Simulation summary

Formula, Symmetry, Case, Functional, Result
cubic CdLa₃O, Pm3̄m, +1% uniaxial strain parallel to [110], optB88-vdW, lowest optical-branch frequency at the BZ center (negative for an imaginary mode) 73.43 1/cm
Rb3NaI4, Cmmm, -, DFT-PBEsol, lowest optical-branch frequency at the BZ center (negative for an imaginary mode) 25.28 1/cm; average ε∞ 3.004; direction-averaged n(0) 1.733
trigonal Cs₂La₂SSe₃, P3m1, -, DFT-PBEsol, lowest optical-branch frequency at the BZ center (negative for an imaginary mode) 32.06 1/cm; average ε∞ 5.369; direction-averaged n(0) 2.317; ne − no -0.204
Ti₂ZnN MAX phase, -, "biaxial ε∥ = +2%, (0001) plane", DFT (r2SCAN), lowest optical-branch frequency at the BZ center (negative for an imaginary mode) 84.05 1/cm